Within r²SCAN, the point defect $\mathrm{V_{Pd}}$ (q = 0) in Y$_{7}$Pd$_{2}$Se$_{2}$ (No. 44) (33-site supercell) is found to have a DOS within ~0.4 eV of E$_{F}$ of 0.882 states/eV per atom. the AgCd$_{2}$AlO$_{4}$(100) surface (No. 121) (12.6 Å slab) was studied in r2SCAN+rVV10, where its surface energy per unit area equals 1.49 J/m². Within rev-vdW-DF2, a free-standing 2D crystal of HfTaSe (No. 129) (1 layer thick) is found to have a work function φ of 4.21 eV. Within WC, the CaYCu$_{2}$Ge$_{2}$(11$\bar{2}$0) surface (No. 164) (8.4 Å slab) (remark: doubtful: it includes the strain energy of another functional's geometry) is found to have a surface energy per unit area of 1.46 J/m². The point defect $\mathrm{V_{Li}}$ (q = 0) in RbLiSe (No. 129) (24-site supercell) was studied in r²SCAN, where its net spin magnetic moment per cell equals 1 Bohr magnetons and its maximum atom-resolved spin moment equals 0.127 Bohr magnetons. Within PBEsol+DMFT, TaVGa (No. 74) is found to have a largest persistent d-electron local moment in the paramagnet of 0.228 Bohr magnetons, an instantaneous d-shell moment (maximum over sites) of 1.866 Bohr magnetons and a quasiparticle mass renormalisation of 1.167. Within SCAN+rVV10, a free-standing 2D crystal of HfS$_{2}$Br$_{2}$ (No. 12) (1 layer thick) is found to have a CBM depth below vacuum of 4.27 eV. Within r2SCAN+rVV10, the point defect $\mathrm{V_{O}}$ (q = 0) in Ba$_{5}$Bi$_{2}$O$_{2}$ (No. 123) (36-atom cell, chemical potentials of the pure elements) (remark: doubtful: it includes the strain energy of another functional's geometry) is found to have an E$_{f}$ of 5.78 eV. Within GGA-PBEsol, a (11-20) film of LaAuAs (about 9 Å thick (on the ordered crystal's own axes)) is found to have a lattice constant a of 4.156 Å, a lattice constant b of 7.594 Å, a mean nearest-neighbour distance of 2.754 Å and a thickness between the outermost atoms of 7.152 Å. Within rVV10, a free-standing 2D crystal of ordered HfSe$_{0.5}$Te$_{1.5}$ (No. 6) (1 layer thick) is found to have an energy of cleavage of 0.40 J/m². Within MACE-MPA-0 (machine-learned potential), BaPt$_{2}$AsSb (No. 11) is found to have a formation enthalpy of -0.83 eV/atom. Within PET-MAD-S 1.6+D3(BJ) (machine-learned potential), the point defect $\mathrm{Ca_{Sc}}$ (site 1 of 3) in ordered Sc$_{0.5}$Al$_{0.5}$N (No. 99) (site fraction 1/12) is found to have a ΔE$_{sub}$ of 4.08 eV. Cu$_{2}$GeSe$_{2}$Te (No. 44) was studied in MACE-MPA-0 (machine-learned potential), where its lowest zone-center optical phonon frequency (negative if imaginary) equals 53.25 cm^-1. Within GGA-PBEsol, the point defect $\mathrm{Au_{Sr}}$ (q = 0) in Sr$_{2}$PtAuN (No. 123) (30-atom cell, chemical potentials of the pure elements) is found to have an E$_{f}$ of 3.06 eV. the CuHg$_{2}$BS$_{4}$(100) surface (No. 82) (5.4 Å slab) was studied in HSE12+SOC, where its IP equals 6.36 eV. Within vdW-DF2, Hf$_{2}$ZrTaSe$_{8}$ (No. 6) is found to have a DOS within ~0.4 eV of E$_{F}$ of 0.316 states/eV per atom. Within HISS, the K$_{2}$HgTe$_{2}$(010) surface (No. 12) (14.1 Å slab) is found to have a calculated lowest direct band-gap energy E$_{dir}$ of 2.770 eV. YCo$_{2}$SiP (No. 107) was studied in HSE, where its DOS within ~0.4 eV of E$_{F}$ equals 0.299 states/eV per atom, its DOS spin polarization near E$_{F}$ equals 2.57 % and its maximum atom-resolved spin moment equals 0.972 Bohr magnetons. Within r²SCAN, ZrTi2VSi8 (Amm2) is found to have a DOS within ~0.4 eV of E$_{F}$ of 0.363 states/eV per atom. Sc4In4Te7Se (R3m) was studied in GGA-PBEsol, where its calculated E$_{g}$ equals 0.00 eV. Within r2SCAN+D3(BJ), a free-standing 2D crystal of Mo$_{3}$S$_{5}$Te (No. 8) (thickness of 2 layers) is found to have an energy of cleavage of 0.48 J/m². Mo3VS6Se2 (Cm) was studied in DFT-LDA, where its DOS within ~0.4 eV of E$_{F}$ equals 0.346 states/eV per atom. Within MACE-MPA-0 (machine-learned potential), Ba$_{3}$Sr$_{2}$CaO$_{6}$ (No. 5) is found to have a volume per atom of 19.2 Å^3/atom. The (11-20) surface of RhAl3S6 (R-3) (9.0 Å film) was studied in GGA-PBEsol, where its IP equals 6.25 eV. Within GGA-PBEsol, the point defect $\mathrm{V_{Ta}}$ (q = 0) in TaMnCo$_{2}$ (No. 225) (32-site supercell) is found to have a DOS within ~0.4 eV of E$_{F}$ of 0.728 states/eV per atom, a DOS spin polarization near E$_{F}$ of 18.02 %, a net spin magnetic moment per cell of 42.2 Bohr magnetons and a maximum atom-resolved spin moment of 3.208 Bohr magnetons. Within GGA-PBEsol, a (001) slab of Ta$_{10}$Nb (approx. thickness: 7 Å, orientation: {510} (parent cubic basis), substitution: Ti for outermost Ta) is found to have a work function φ of 3.58 eV. Within SevenNet-l3i5 (machine-learned potential), Zn$_{2}$Al$_{3}$GaSe$_{4}$S$_{4}$ (No. 16) is found to have a G$_{VRH}$ of 25.63 GPa, a Young's modulus E in the Hill approximation of 65.09 GPa, a highest Γ-point phonon frequency of the simulation cell of 437.7 cm^-1, a mixing enthalpy with respect to P$\bar{4}$2m ZnGa$_{2}$Se$_{2}$S$_{2}$ and P$\bar{4}$2m ZnAl$_{2}$Se$_{2}$S$_{2}$ of -9.840 meV atom⁻¹, a VRH Poisson's ratio of 0.270 and a longitudinal sound speed in the polycrystalline material of 4.651 km s⁻¹. Within GAM, the La$_{2}$RhPtP$_{2}$(11$\bar{2}$0) surface (No. 187) (6.2 Å slab) is found to have a work function φ of 3.45 eV. S substituting for P (site 6 of 8) in InGaP2 (R3m) (12.5% S) was studied in HSE, where its calculated largest energy gap near the Fermi level equals 0.613 eV and its calculated E$_{LUMO}$ − E$_{HOMO}$ equals 0.000 eV. Experimentally, InGaP2 (phase not stated) has a band gap of 1.83 eV (p-type). Within HSE, the Ga$_{4}$NPAs$_{2}$(100) surface (No. 121) (10.6 Å slab) is found to have a calculated lowest direct band-gap energy E$_{dir}$ of 0.853 eV. Within GGA-PBEsol, the point defect $\mathrm{V_{Ge}}$ (q = 0) (next to 1 Ni and 6 Pt) in RuPt$_{4}$NiGe$_{4}$ (No. 38) (30-atom cell, chemical potentials of the pure elements) is found to have an E$_{f}$ of 2.45 eV. The point defect $\mathrm{Y_{In}}$ (q = 0) in B2 YIn (32-atom cell, Y-rich growth conditions) was studied in HSE (remark: doubtful: it includes the strain energy of another functional's geometry), where its E$_{f}$ equals 0.02 eV.